{"compound": "Ag3Sn2Si3P6", "space_group": "I-43m, No. 217", "method": "r2SCAN", "mean on site force constant (Ag) [N/m]": 56, "mean on site force constant (Sn) [N/m]": 124, "mean on site force constant (Si) [N/m]": 233, "mean on site force constant (P) [N/m]": 182}